Calculated properties

- Ni(111) with a single Ni adatom: RPBE nearest-neighbor Ni distance at the lowest-energy site 2.33 Å, perpendicular height over the clean surface's highest atom, in the most favorable site 1.82 Å, Bader charge in the ground-state adsorption site 0.07 e, adatom local spin magnetic moment, magnitude, by Hirshfeld analysis at the energetically most favourable site 0.89 μB, hcp-site energy referenced to the fcc site 0.009 eV